DFT results

C18H13ClN2O (P-1, no. 2) was studied in HSE06 hybrid DFT, where its calculated direct band gap equals 2.14 eV and its calculated Eg (with SOC) equals 2.14 eV. PmHBr2 (R3m, no. 160) was studied in HSE06 hybrid DFT (remark: 4f levels left out), where its calculated direct band gap equals 4.62 eV. Within HSE06 hybrid DFT, SrNb4O11 (P6_322, no. 182) is found to have a calculated direct band gap of 4.33 eV and a calculated Eg (with SOC) of 4.15 eV. Within HSE06 hybrid DFT, BaGa2As2 (P2_1/c, no. 14) is found to have a calculated direct band gap of 1.85 eV and a calculated Eg (with SOC) of 1.73 eV.